{"compound": "trigonal In₃Ga₂AlAsN₅", "space_group": "P3m1", "method": "DFT-PBEsol", "average volume per atom [A^3/atom]": 15.0}
{"compound": "tetragonal Nb₂Cr₂CN", "space_group": "P4mm", "system": "(110) face, 6.4 Å slab", "method": "DFT-r2SCAN", "remark": "doubtful", "workfunction [eV]": 4.00}
{"compound": "monoclinic TaVO₅", "space_group": "P2₁/m", "system": "(010) face, 5.6 Å slab", "method": "vdW-DF-cx", "remark": "doubtful: it includes the strain energy of another functional's geometry", "E_surf [J/m2]": 0.74}
{"compound": "rhombohedral ordered Ga₀.₅Al₁.₅O₃", "space_group": "R3", "system": "lead on the gallium site, on 1 of 4 sublattice sites", "method": "DFT-PBEsol", "net magnetic moment of the simulation cell (spin only) [μ_B]": 0.933, "largest single-site spin moment (m_max) [μ_B]": 0.224}
{"compound": "trigonal ordered Mg₂Ge₀.₅Si₀.₅O₄", "space_group": "P3m1", "system": "neutral magnesium vacancy (site 2 of 2), supercell of 28 atoms", "method": "DFT-r2SCAN", "net magnetic moment of the simulation cell (spin only) [μ_B]": 2, "largest single-site spin moment (m_max) [μ_B]": 0.326}
{"compound": "WMoTe4", "space_group": "Cm", "method": "AM05", "remark": "doubtful", "average electron effective mass [m_e]": 0.46}
{"compound": "Pb2HfZrO6", "space_group": "Pmm2", "method": "SevenNet-0 (machine-learned potential)", "average volume per atom [A^3/atom]": 14.9}
{"compound": "zinc-blende indium phosphide", "system": "(110) face, 10.4 Å slab", "method": "DFT-PBEsol", "ionization potential (IP) [eV]": 5.18, "expt.": "ionisation energy = 5.77 eV (single crystal, (110) face, 1x1 surface)"}
{"compound": "rhombohedral ordered Sc₀.₅In₀.₅N", "space_group": "R3̄m", "system": "neutral indium on the scandium site, supercell of 28 atoms", "method": "DFT-PBE", "mean radial displacement of the defect's first coordination shell (positive outward) [Å]": 0.046, "largest atomic shift in the host crystal [Å]": 0.052}
{"compound": "cubic ordered Ga₀.₇₅Al₀.₂₅N", "space_group": "P4̄3m", "system": "neutral gallium vacancy, 32-atom cell, μi = μi(pure element)", "method": "PET-OMat-S (machine-learned potential)", "E_form [eV]": 7.24}
{"compound": "orthorhombic manganese arsenide (MnAs)", "space_group": "Pnma", "system": "(001) face, 11.9 Å slab", "method": "DFT-PBEsol", "mean distance to the closest neighbouring atom [Å]": 2.356, "z_max − z_min of the slab's atomic positions [Å]": 11.21, "smallest interatomic separation [Å]": 2.316}
{"compound": "orthorhombic CaPbTi₂O₆", "space_group": "Pmm2", "method": "DFT-PBEsol", "a-axis length [Å]": 3.763, "b-axis lattice constant [Å]": 7.597, "lattice parameter c [Å]": 4.393, "calculated density [g/cm^3]": 5.805, "mean distance to the closest neighbouring atom [Å]": 1.965, "mean Ti–neighbor distance (5 nearest neighbors) [Å]": 1.909}
{"compound": "monoclinic calcium bromide chloride (CaBrCl)", "space_group": "P2/m", "system": "(110) face, 14.2 Å slab", "method": "DFT (LDA)", "ionization potential (IP) [eV]": 6.91}
{"compound": "trigonal ordered W₀.₅Mo₀.₅S₁.₇₅Se₀.₂₅", "space_group": "P3m1", "system": "neutral tungsten vacancy (next to 3 S and 3 Se), 36-atom cell, μi = μi(pure element)", "method": "r2SCAN+D3(BJ)", "E_form [eV]": 5.55}
{"compound": "rhombohedral silver indium telluride (AgInTe₂)", "space_group": "R3m", "system": "(112̄0) face, 4.4 Å slab", "method": "revPBE", "remark": "doubtful: it includes the strain energy of another functional's geometry", "E_surf [J/m2]": 0.02}
{"compound": "trigonal ordered Sn₀.₅Ge₀.₅", "space_group": "P3m1", "system": "(112̄0) face, 6.5 Å layer with hydrogen surface passivation", "method": "DFT-PBEsol", "electron affinity (EA) [eV]": 3.77}